Simulation summary

rubidium carnallite (RbMgCl3·6H2O) by r²SCAN shifted to the HSE06 gap -> refractive index at long wavelengths 1.50, electronic permittivity 2.24, refractive index at 589 nm 1.51, birefringence at long wavelengths 0.024, birefringence at 589 nm 0.024, Abbe number 57